Task: estimate the r2SCAN+rVV10 result for SiHMe3 adsorbed on fluorinated wurtzite ZnO(10-10), with 11.9 F per nm² (coverage 0.75 per nm², intact) (remark: the surface is metastable, as it has a lower form).
Answer: minimum H-Zn distance between adsorbate H and surface Zn 1.88 Å, largest Δd(Si-H) on adsorption 0.056 Å and largest Δd(Si-C) on adsorption -0.012 Å